First-principles data

| Formula | Space group | Case | Method | Result | experiment |
|---|---|---|---|---|---|
| rhombohedral Ca2MgSnTe4 | R-3m, no. 166 | - | r2SCAN+rVV10 | shear modulus 26 GPa; elastic modulus (E) 66 GPa | - |
| orthorhombic BaLaAg10 | Pmmm, no. 47 | - | DFT (r2SCAN) | mean E_vac for a set of vacancies 0.81 eV | - |
| tetragonal Ta2NbW4Re2 | I4/mmm, no. 139 | - | DFT (r2SCAN) | net spin moment 0.0 μB/atom | - |
| YbAgSn | P-6m2 | (11-26) surface | DFT (r2SCAN) | E_vac − EF 3.6 eV | - |
| tetragonal Mn2Fe2BSb2 | I4/m, no. 87 | - | DFT (r2SCAN) | net spin moment 1.5 μB/atom | - |
| HfIrZn | Cmcm | (021) surface | DFT (r2SCAN) | E_vac − EF 3.6 eV | - |
| (10-12)-oriented hexagonal ArXe35 surface | P-6m2, no. 187 | - | r2SCAN+rVV10 | surface energy γ 0.1 J/m^2 | - |
| cubic double perovskite barium magnesium tungstate | - | - | DFT (r2SCAN) | εs 20 | static permittivity = 19 (complex perovskite, at microwave frequency) |
| L12 Pt3Cu | Pm-3m | - | DFT (r2SCAN) | calculated bandgap 0.0 eV | - |
| tetragonal BaRh3IrAl4 | P4/nmm, no. 129 | - | r2SCAN+rVV10 | enthalpy of formation -0.9 eV per atom | - |
| (332)-oriented cubic Ac3S4 surface | I-43d, no. 220 | - | DFT (r2SCAN) | surface energy γ 0.7 J/m^2 | - |
| orthorhombic Pb3SnO5 | Pmc21, no. 26 | - | r2SCAN, of the electrons alone, at long wavelengths | refraction index 2.334; double refraction 0.082 | - |
| orthorhombic Si5O4N4 | Pmn21, no. 31 | - | DFT (r2SCAN) | shear modulus 75 GPa; elastic modulus (E) 194 GPa | - |
| tetragonal MgFeIr2 | P4/mmm, no. 123 | - | DFT (r2SCAN) | calculated density 13.69 g/cm3; energy relative to the most stable decomposition products 1 meV per atom; cohesive energy per atom 5.45 eV per atom; DOS at the Fermi level 0.27 per eV per atom | - |
| monoclinic Ag2HgSnSeS3 | Cm, no. 8 | - | r2SCAN+rVV10 | calculated Eg (direct) 0.19 eV | - |
| tetragonal BaNb7O9 | P4/mmm, no. 123 | - | DFT (r2SCAN) | calculated density 7.04 g/cm3; energy relative to the most stable decomposition products -3 meV per atom; cohesive energy per atom 6.79 eV per atom; DOS at the Fermi level 0.21 per eV per atom | - |